With vdW-DF2, we obtain for AlIn4As2Sb3 (Cm) (remark: doubtful: it includes the strain energy of another functional's geometry) an excess enthalpy over a mechanical mixture of Cm In₅As₂Sb₃ and Cm Al₅As₂Sb₃ of 7.189 meV per atom.